Calculated properties

trigonal Mg2Rh3Te (P-3m1, #164) | r²SCAN | formation energy: -0.47 eV/atom
cubic Ca5Pd6Si6 (Im-3m, #229) | r²SCAN | formation energy: -0.84 eV/atom
orthorhombic SrAg2GaGe (Imm2, #44) | r²SCAN | formation energy: -0.34 eV/atom
cubic ScCuAuIn (F-43m, #216) | r²SCAN | formation energy: -0.51 eV/atom
tetragonal Nb5Rh4Pt (P4/mmm, #123) | r²SCAN | formation energy: -0.50 eV/atom
rhombohedral Ca3Ni3PdO8 (R-3m, #166) | r2SCAN+U | formation energy: -1.93 eV/atom
monoclinic Sr2CeRhO6 (P2_1/c, #14) | r²SCAN | formation energy: -2.64 eV/atom
RhF4 (P21/c) | r2SCAN+rVV10 | formation energy: -1.63 eV/atom
triclinic HPTeO5 (P-1, #2) | r²SCAN | formation energy: -1.52 eV/atom
trigonal NaMnCrCl6 (P-31c, #163) | r2SCAN+U | formation energy: -1.64 eV/atom
tetragonal TiRh3Zn2 (P4/mmm, #123) | r²SCAN | formation energy: -0.70 eV/atom
rhombohedral CsTlB2Cl8 (R-3, #148) | r2SCAN+rVV10 | formation energy: -1.43 eV/atom
orthorhombic LiSr2TaN3F (Pbca, #61) | r²SCAN | formation energy: -1.84 eV/atom
monoclinic Sc2Pd3Cu4 (C2/m, #12) | r²SCAN | formation energy: -0.46 eV/atom
monoclinic HfTi4Ru (C2/m, #12) | r²SCAN | formation energy: -0.28 eV/atom
La3SbN (P4/mbm) | r2SCAN+rVV10 | formation energy: -1.27 eV/atom